Calculated properties

With r²SCAN+rVV10, we obtain for a Rh(110)/m-HfO2(001) (P21/c)/Rh(110) capacitor under short-circuit boundary conditions (film of 8 cation layers held to the polar phase's cell, 2-fold axis a along the polar phase's long axis, face-centred cubic Rh in-plane strained to the film, abrupt, single domain) (remark: not checked against measurements) a normal component of the zero-field polarization for the geometry of the film's central layers, measured from centrosymmetric cubic fluorite of 0.0 μC/cm², an electric flux density D at mid-thickness of the film of 0.0 μC/cm² and a strain normal to the interface at the film's mid-thickness, taking bulk with the same in-plane lattice as zero of 0.4 %.

Calculations on a shorted capacitor of polar (Pca21) Hf0.5Zr0.5O2 (111) between Ir(111) electrodes (6 cation planes thick, ordered alloy, fcc Ir strained to fit the film, abrupt single-domain model, polarization counted from cubic fluorite, with 1 O removed for each outermost cation at its top interface, polarized toward the top interface) with r²SCAN+rVV10 (remark: not checked against measurements) yield a normal component of the zero-field polarization for the geometry of the film's central layers, measured from centrosymmetric cubic fluorite of 23.8 μC/cm², an electric flux density D at mid-thickness of the film of 21.7 μC/cm², a strain normal to the interface at the film's mid-thickness, taking bulk with the same in-plane lattice as zero of 0.3 % and an average out-of-plane polar cation–anion displacement in the bulk of 0.17 Å.

With r²SCAN+rVV10, we obtain for a short-circuited Ru(0001)/HfO2(111)/Ru(0001) capacitor with a polar Pca2_1 film (6 cation planes thick, hcp Ru strained to fit the film, abrupt single-domain model, polarization counted from cubic fluorite, with 1 O added for each outermost cation at its top interface, polarized away from the top interface) (remark: not checked against measurements) a normal component of the zero-field polarization for the geometry of the film's central layers, measured from centrosymmetric cubic fluorite of 23.9 μC/cm², an electric flux density D at mid-thickness of the film of 21.9 μC/cm², a strain normal to the interface at the film's mid-thickness, taking bulk with the same in-plane lattice as zero of 0.2 % and an average out-of-plane polar cation–anion displacement in the bulk of 0.17 Å.

With r²SCAN+rVV10, we obtain for a short-circuited capacitor of tetragonal P4mm PbZr0.5Ti0.5O3(001) with TiN(001) electrodes (16 cation planes thick, ending in (Zr,Ti)O2 below and PbO above, ordered alloy, rock-salt TiN strained to fit the film, abrupt single-domain model, polarized away from the top interface) (remark: not checked against measurements; the electrode is strained by up to 5.5%; carriers spilled into the film in r2SCAN+rVV10, so barriers and fields reflect a pinned band edge, not the interface) an out-of-plane polarization of the mid-film structure, evaluated at zero field of 81.1 μC/cm².

Calculations on the Mo(110)/wz-Al0.67Sc0.33N(0001)/Mo(110) heterostructure under short-circuit conditions (8 cation planes thick, ordered alloy with zigzag chains of the rarer cation, bcc Mo strained to fit the film, abrupt single-domain model, with Pt in place of the metal of the electrode's first plane at its top interface, polarized toward the top interface) with r²SCAN+rVV10 (remark: not checked against measurements; an electrode reconstructed) yield a zero-field surface-normal polarization of the local structure at mid-thickness (layered hexagonal P6₃/mmc phase taken as P = 0) of 109.8 μC/cm², an electric flux density D at mid-thickness of the film of 111.5 μC/cm² and a strain normal to the interface at the film's mid-thickness, taking bulk with the same in-plane lattice as zero of 0.5 %.

Calculations on a shorted metal-ferroelectric-metal structure of Pca2_1 Hf0.5Zr0.5O2(001) with N-terminated TiN(111) as top and bottom electrodes (8 cation planes thick, ordered alloy, rock-salt TiN strained to fit the film, abrupt single-domain model, polarization counted from cubic fluorite, with 1 O added for each outermost cation at its top interface, polarized toward the top interface) with r²SCAN+rVV10 (remark: not checked against measurements; an electrode reconstructed) yield a normal component of the zero-field polarization for the geometry of the film's central layers, measured from centrosymmetric cubic fluorite of 55.8 μC/cm², an electric flux density D at mid-thickness of the film of 56.1 μC/cm² and a strain normal to the interface at the film's mid-thickness, taking bulk with the same in-plane lattice as zero of -0.1 %.

With r²SCAN+rVV10, we obtain for a shorted capacitor of polar (Pca21) Hf0.5Zr0.5O2 (001) between Mo(110) electrodes (8 cation planes thick, ordered alloy, bcc Mo strained to fit the film, abrupt single-domain model, polarization counted from cubic fluorite, with Sc in place of all the outermost cations and 1/2 O removed for each outermost cation at its top interface, polarized toward the top interface) (remark: not checked against measurements; the film became distorted at an interface) a normal component of the zero-field polarization for the geometry of the film's central layers, measured from centrosymmetric cubic fluorite of 47.2 μC/cm², an electric flux density D at mid-thickness of the film of 45.4 μC/cm², a strain normal to the interface at the film's mid-thickness, taking bulk with the same in-plane lattice as zero of 0.2 % and an average out-of-plane polar cation–anion displacement in the bulk of 0.29 Å.

With r²SCAN+rVV10, we obtain for a metal-ferroelectric-metal stack of (001)-oriented Pca2_1 Hf0.5Zr0.5O2 and Si-terminated CoSi2(001) at zero bias (8 cation planes thick, ordered alloy, fluorite-type CoSi2 strained to fit the film, abrupt single-domain model, polarization counted from cubic fluorite, with 1/2 O removed and 1/2 N added for each outermost cation at its top interface, polarized toward the top interface) (remark: not checked against measurements; the electrode is strained by up to 5.1%) a normal component of the zero-field polarization for the geometry of the film's central layers, measured from centrosymmetric cubic fluorite of 58.8 μC/cm², an electric flux density D at mid-thickness of the film of 59.9 μC/cm² and a strain normal to the interface at the film's mid-thickness, taking bulk with the same in-plane lattice as zero of -0.1 %.

Calculations on a PbTiO3(001) thin-film capacitor (polar tetragonal P4mm phase) with O-terminated IrO2(110) electrodes at zero bias (short circuit) (11 cation planes thick, ending in TiO2, rutile IrO2 strained to fit the film, abrupt single-domain model) with r²SCAN+rVV10 (remark: not checked against measurements; an electrode reconstructed; a band edge is near the Fermi level in r2SCAN+rVV10, so carriers may spill into the film) yield an out-of-plane polarization of the mid-film structure, evaluated at zero field of 79.5 μC/cm² and an electric flux density D at mid-thickness of the film of 78.2 μC/cm².